{"compound": "hexagonal tantalum niobium nitride (Ta2NbN3)", "space_group": "P63/mmc", "system": "neutral N monovacancy (next to 3 Nb and 3 Ta), supercell size: 48 atoms, reference: pure elements", "method": "DFT-HSE06", "remark": "doubtful: it includes the strain energy of another functional's geometry", "E_f [eV]": 3.37}
{"compound": "hexagonal In3PAs2", "space_group": "P63mc", "system": "neutral P monovacancy, supercell size: 36 atoms, reference: pure elements", "method": "DFT-r2SCAN", "E_f [eV]": 2.70}
{"compound": "monoclinic barium iridium oxide (Ba2Ir3O8)", "space_group": "C2/m", "system": "neutral Ba monovacancy, supercell size: 26 atoms, reference: pure elements", "method": "DFT-r2SCAN", "remark": "doubtful", "E_f [eV]": 6.28}
{"compound": "Sc3Ru3Ge2Si", "space_group": "P-62m", "system": "neutral Sc-on-Ru antisite, 27-atom cell, from the pure elements", "method": "rev-vdW-DF2", "remark": "doubtful: it includes the strain energy of another functional's geometry", "E_f [eV]": 1.23}
{"compound": "Ba3RuCu2O9", "space_group": "P-3m1", "system": "neutral O vacancy (next to 1 Cu and 1 Ru), 30-atom cell, from the pure elements", "method": "MACE-MPA-0 (machine-learned potential)", "E_f [eV]": 0.88}
{"compound": "CaAu4Al8Si", "space_group": "P4mm", "system": "neutral Au-on-Al antisite (site 1 of 4), 28-atom cell, from the pure elements", "method": "DFT-r2SCAN", "E_f [eV]": -0.09}
{"compound": "hexagonal MoNi7 intermetallic", "space_group": "P-6m2", "system": "neutral Ni monovacancy (site 1 of 3), Mo-rich case, periodic cell with 24 atoms", "method": "DFT (LDA)", "remark": "doubtful: it includes the strain energy of another functional's geometry", "E_f [eV]": 1.78}
{"compound": "rock-salt ScN", "space_group": "Fm-3m", "system": "neutral N vacancy, 32-atom cell, N-rich", "method": "DFT-PBEsol", "E_f [eV]": 3.57}
{"compound": "trigonal In3Ga3As2Sb4", "space_group": "P3m1", "system": "neutral Ga monovacancy (site 3 of 3), supercell size: 36 atoms, reference: pure elements", "method": "DFT (LDA)", "remark": "doubtful: it includes the strain energy of another functional's geometry", "E_f [eV]": 2.39}
{"compound": "Hf2ZnC", "space_group": "R-3m", "system": "neutral Hf vacancy, 28-atom cell, from the pure elements", "method": "r2SCAN-L", "remark": "doubtful: it includes the strain energy of another functional's geometry", "E_f [eV]": 4.65}
{"compound": "tetragonal scandium zinc germanide (ScZn2Ge)", "space_group": "P4/mmm", "system": "neutral interstitial H, supercell size: 32 atoms, reference: pure elements", "method": "DFT (LDA)", "remark": "doubtful: it includes the strain energy of another functional's geometry", "E_f [eV]": -0.12}
{"compound": "La5Ru2Au", "space_group": "Fmmm", "system": "neutral Au-on-Ru antisite, 32-atom cell, from the pure elements", "method": "DFT-HSE06", "remark": "doubtful: it includes the strain energy of another functional's geometry", "E_f [eV]": -0.52}
{"compound": "C15 PuAl2", "system": "neutral Pu monovacancy, Pu-rich case, periodic cell with 24 atoms", "method": "TM", "remark": "doubtful: the cell isn't fully relaxed", "E_f [eV]": 3.41}
{"compound": "orthorhombic NbW2Mo3 intermetallic", "space_group": "Cmmm", "system": "neutral W monovacancy, supercell size: 36 atoms, reference: pure elements", "method": "DFT-r2SCAN", "E_f [eV]": 3.97}
{"compound": "tetragonal Pd9Cu2Bi intermetallic", "space_group": "P4/mmm", "system": "neutral Pd monovacancy (site 2 of 4), supercell size: 24 atoms, reference: pure elements", "method": "r2SCAN+D3(BJ)", "E_f [eV]": 1.36}
{"compound": "monoclinic Ti4Nb4Si5Ge3", "space_group": "Pm", "system": "neutral Nb monovacancy (next to 2 Ge, 2 Nb, 6 Si and 2 Ti), supercell size: 32 atoms, reference: pure elements", "method": "DFT-r2SCAN", "E_f [eV]": 2.03}
{"compound": "tetragonal MnAu4Al2 intermetallic", "space_group": "I4/mmm", "system": "neutral interstitial Mn, supercell size: 28 atoms, reference: pure elements", "method": "DFT-r2SCAN", "remark": "doubtful: it includes the strain energy of another functional's geometry", "E_f [eV]": -0.44}
{"compound": "Zr3S2Se4", "system": "neutral Se monovacancy (site 2 of 2) in a sheet, supercell size: 27 atoms, reference: pure elements", "method": "mBEEF", "remark": "doubtful: it includes the strain energy of another functional's geometry", "E_f [eV]": 2.87}
{"compound": "tetragonal Y2ScZn intermetallic", "space_group": "P4mm", "system": "neutral interstitial Zn, supercell size: 32 atoms, reference: pure elements", "method": "DFT-HSE06", "remark": "doubtful: it includes the strain energy of another functional's geometry", "E_f [eV]": 0.64}
{"compound": "tetragonal Hf4FeIr3 intermetallic", "space_group": "I4/mmm", "system": "neutral Ir monovacancy (8-fold site), supercell size: 32 atoms, reference: pure elements", "method": "PET-OMat-S (machine-learned potential)", "E_f [eV]": 2.79}
{"compound": "monoclinic magnesium lead tin telluride (MgPbSn2Te4)", "space_group": "P2/m", "system": "neutral Te monovacancy (next to 1 Mg, 2 Pb and 3 Sn), supercell size: 32 atoms, reference: pure elements", "method": "PET-MAD-S 1.6 (machine-learned potential)", "E_f [eV]": 2.09}
{"compound": "triclinic yttrium zirconium oxide (YZr4O9)", "space_group": "P1", "system": "neutral O monovacancy (site 9 of 9), supercell size: 28 atoms, reference: pure elements", "method": "vdW-DF-cx", "remark": "doubtful: it includes the strain energy of another functional's geometry", "E_f [eV]": 6.30}
{"compound": "hexagonal lanthanum chromium aluminum sulfide (La3CrAlS7)", "space_group": "P63", "system": "neutral S monovacancy (site 3 of 3), supercell size: 24 atoms, reference: pure elements", "method": "WC", "remark": "doubtful: it includes the strain energy of another functional's geometry", "E_f [eV]": 3.66}
{"compound": "tetragonal SrMg4La5 intermetallic", "space_group": "P4/mmm", "system": "neutral Mg on the La site (13-fold site), supercell size: 40 atoms, reference: pure elements", "method": "DFT-HSE06", "remark": "doubtful: it includes the strain energy of another functional's geometry", "E_f [eV]": 0.29}